{"formula": "Co2Ni2Ru3", "sg": "Cm, No. 8", "case": "(010)-oriented surface, d_slab = 6.4 Å", "xc": "HSE06 hybrid DFT", "remark": "doubtful: the run may have ended in a false, metastable or unconverged electronic or spin state", "near-Fermi-level density of states (DOS, window half-width ≈ 0.2 eV) [states/eV per atom]": 0.337, "spin polarisation of the electronic states near the Fermi level [%]": -8.60, "largest local magnetic moment (spin contribution) [μB]": 2.405}
{"formula": "GeSe2 (germanium diselenide)", "sg": "C2/m, No. 12", "case": "point defect Cl_Se, sublattice concentration 1/24", "xc": "r2SCAN+D3(BJ)", "substitution energy [eV]": 0.3}
{"formula": "Rh8V", "case": "thin (100)-oriented layer, parent-cubic {110} orientation, with a thickness of about 8 Å", "xc": "BEEF-vdW", "calculated band gap [eV]": 0.0}
{"formula": "LaO2Y", "case": "thin (11-20)-oriented layer, approximately 13 Å thick, indexed in the ordered unit cell, with Lu on the outermost La sites", "xc": "HSE12+SOC", "calculated band gap [eV]": 0.0}
{"formula": "BiK3Nb2O9", "sg": "P-3m1, No. 164", "xc": "r2SCAN meta-GGA", "lattice constant a [Å]": 5.727, "cell parameter along the c axis [Å]": 7.019}
{"formula": "La4HfZrO10", "sg": "Amm2", "case": "neutral Hf interstitial, 48-atom cell, from the pure elements", "xc": "GGA-PBEsol", "formation energy E_f [eV]": 1.9}
{"formula": "Ba3Ge4", "sg": "Immm", "case": "(100) surface, 10.6 Å film", "xc": "PET-MAD-S 1.6 (machine-learned potential)", "specific surface energy [J/m2]": 0.5}
{"formula": "YScGe2", "sg": "Pmc21", "case": "neutral Sc-on-Y antisite, 32-atom cell", "xc": "r2SCAN meta-GGA", "average outward displacement of the defect's nearest neighbors [Å]": -0.050, "largest displacement of a host atom [Å]": 0.093}
{"formula": "CuAl2O4 (copper aluminate)", "sg": "I41/amd, No. 141", "case": "point defect Zn_Cu, sublattice concentration 1/4", "xc": "r2SCAN meta-GGA", "remark": "doubtful: it includes the strain energy of another functional's geometry", "substitution energy [eV]": -2.7}
{"formula": "As2In5N2Sb", "sg": "R3m, No. 160", "case": "(11-20)-oriented surface, d_slab = 6.0 Å", "xc": "GGA-PBEsol", "IP [eV]": 4.7}
{"formula": "Bi2NaO6Ta", "sg": "R3, No. 146", "case": "point defect Vac_O^{0} (2-fold site), cell size N_atoms = 40", "xc": "DFT-LDA", "remark": "doubtful", "calculated widest gap in the density of states around E_F [eV]": 1.325}
{"formula": "CaLiSi2", "sg": "Pnma, No. 62", "case": "point defect Mg_Li, doped with 25% magnesium", "xc": "r2SCAN meta-GGA", "lattice constant a [Å]": 8.012, "unit-cell parameter b [Å]": 3.801, "cell parameter along the c axis [Å]": 10.70, "mean dopant-site bond length (CN = 7) [Å]": 2.825, "volume change per atom [%]": 1.276}